compound, symmetry, functional, maximum magnetic moment on an individual atom [μ_B], μ_0M_s [T], energetic preference for ferromagnetism over the lowest-lying alternative ordering [meV per magnetic atom]
ordered Mg0.5Zn0.5Mn2As2, No. 121, r2SCAN+rVV10, 3.95, 0.00, -455.6